Simulation summary

According to r²SCAN, the (110) surface plane of cubic WMnFeAl (F-43m) (slab thickness = 8.2 Å) (remark: doubtful) has a surface energy of 2.5 J/m2.

At the GGA-PBEsol level, a neutral O vacancy (next to 1 Co) in Sr2LaCoMnO7 (I4mm) (48-atom cell) shows a density of states within about 0.4 eV of the Fermi level of 0.312 states/eV per atom, a spin polarisation near the Fermi level of -33.47 % and a largest spin moment on one atom of 2.642 μB.

At the r2SCAN+rVV10 level, a neutral silver-on-chlorine antisite defect in tetragonal Cs2AgPbCl6 (I4/m) (pure-element reservoirs, 40-atom supercell) (remark: doubtful) shows a defect formation energy of 1.8 eV.

According to TM, rhombohedral ordered Ge0.5Si3.5C (R3m) has a density of states within about 0.4 eV of the Fermi level of 0.099 states/eV per atom.

At the GGA-PBEsol level, Rb3NbSeSTe2 (Cm) shows an energy of formation of -0.9 eV/atom.

According to GGA-PBEsol, the (110) surface plane of monoclinic Sr2Mn2SnO8 (C2/m) (slab thickness = 15.5 Å) has a surface energy of 0.8 J/m2.

According to r²SCAN, the (001) surface plane of orthorhombic La3Co (Pnma) (slab thickness = 6.5 Å) has a surface energy of 0.8 J/m2.

According to GGA-PBEsol, monoclinic CoPt7Ni6 (C2/m) has a density of states within about 0.4 eV of the Fermi level of 1.421 states/eV per atom, a spin polarisation near the Fermi level of -36.79 % and a largest spin moment on one atom of 1.976 μB.

According to HSE, a neutral missing selenium atom (next to 1 Bi and 2 In) in monoclinic Bi2InSe4Cl (C2/m) (pure-element reservoirs, 24-atom supercell) (remark: doubtful: it includes the strain energy of another functional's geometry) has a defect formation energy of 2.6 eV.

At the r²SCAN level, a neutral missing boron atom in hexagonal V2WB6 (P6/mmm) (simulation box of 27 atoms) shows a density of states within about 0.4 eV of the Fermi level of 0.367 states/eV per atom.

At the r²SCAN level, zinc-site nickel in LiNbO3-type ZnGeO3 (R3c) (site fraction 1/8) shows a net spin moment of the cell of 2 μB and a largest spin moment on one atom of 1.668 μB.

According to SOGGA11, tetragonal Ba2Mg4GaSn3 (P-4m2) has a density of states within about 0.4 eV of the Fermi level of 0.355 states/eV per atom.

At the r²SCAN level, a neutral missing copper atom in monoclinic CsSc3Cu2Te6 (C2/m) (simulation box of 36 atoms) shows a theoretical widest gap near the Fermi level of 0.411 eV and a theoretical gap between filled and empty levels of 0.000 eV.

At the GGA-PBEsol level, tetragonal CaNi4Sb2 (I4/mcm) shows an energy of formation of -0.4 eV/atom.

According to MACE-MPA-0 (machine-learned potential), neutral carbon in an interstitial position in tetragonal HfPt2Ag (P4/mmm) (pure-element reservoirs, 32-atom supercell) has a defect formation energy of 2.3 eV.

According to GGA-PBEsol, a neutral Nb vacancy in CaTiNbIr2 (I-4m2) (25-atom cell) has a density of states within about 0.4 eV of the Fermi level of 0.706 states/eV per atom.